Computed values

W5Ti3 [I-4m2] | GGA-PBEsol | phonon-limited resistivity at 300 K: 20 μΩ cm
VRh3 [Pm-3m], +2.4% uniaxial strain along [001] | SCAN | density of states within about 0.2 eV of the Fermi level: 0.537 states/eV per atom | mean Fermi velocity: 5.109 10⁵ m/s | energy relative to the unstrained cell: 5.628 meV/atom | uniaxial stress, positive in tension: 8.695 GPa
Ba2HgIn [Fm-3m] | r²SCAN | lowest optical phonon at the zone centre (negative if imaginary): 41.27 cm⁻¹
LiAuMoO4 [I-4] | LDA (remark: doubtful: it relaxed to a cell whose proportions differ from the given one's by over 8%) | volume: 14 Å³ per atom
InSe [C2/m], +1.5% biaxial strain in the (100) plane, other dimensions held | DSH | computed band gap: 2.0 eV; vs measured: unstrained InSe (phase not stated): band gap = 1.25 eV
CaBa2S3 [Immm], on the lattice of Ba2SrS3 | HSE | computed smallest direct gap: 3.280 eV
Ga4InAs3Sb2 [R3m] | SevenNet-l3i5 (machine-learned potential) | formation energy: -0.2 eV per atom
InSc2N3 [C2/c] | evGW0@r2SCAN | computed band gap: 2.5 eV